Crystal & Space group & Theory & Result \\
\hline
CsBi(SO₄)₂ & #148 & r²SCAN + SOC & magnitude of the valence-band spin splitting 0.00 meV; valence-band linear Rashba/Dresselhaus spin-splitting coefficient 0.00 eV Å; spin-orbit split-off energy of the conduction band 2.06 eV; conduction-electron spin splitting 0.00 meV; conduction-band spin-splitting coefficient α 0.00 eV Å \\
CsTl2IF2 & P21/m & r²SCAN + SOC & magnitude of the valence-band spin splitting 0.00 meV; valence-band linear Rashba/Dresselhaus spin-splitting coefficient 0.00 eV Å; conduction-electron spin splitting 0.00 meV; conduction-band spin-splitting coefficient α 0.00 eV Å \\
ZnSnSbAs & Cc & r²SCAN + SOC & magnitude of the valence-band spin splitting 38 meV; valence-band linear Rashba/Dresselhaus spin-splitting coefficient 2.5 eV Å; conduction-electron spin splitting 24 meV; conduction-band spin-splitting coefficient α 3.0 eV Å \\
strontium pyrophosphate & #12 & r²SCAN + SOC & magnitude of the valence-band spin splitting 0.00 meV; valence-band linear Rashba/Dresselhaus spin-splitting coefficient 0.00 eV Å; conduction-electron spin splitting 0.00 meV; conduction-band spin-splitting coefficient α 0.00 eV Å \\
C₁₈H₁₇ClFNOS & #4 & r²SCAN + SOC & magnitude of the valence-band spin splitting 0.00 meV; conduction-electron spin splitting 0.00 meV \\
rubidium hydrogen sulfate & #7 & r²SCAN + SOC & magnitude of the valence-band spin splitting 0.00 meV; conduction-electron spin splitting 0.00 meV \\
Zn2VO3(PO4) & Cm & r²SCAN + SOC & magnitude of the valence-band spin splitting 0.00 meV; conduction-electron spin splitting 0.00 meV \\
scandium aluminate & #148 & r²SCAN + SOC & magnitude of the valence-band spin splitting 0.00 meV; valence-band linear Rashba/Dresselhaus spin-splitting coefficient 0.00 eV Å; conduction-electron spin splitting 0.00 meV; conduction-band spin-splitting coefficient α 0.00 eV Å \\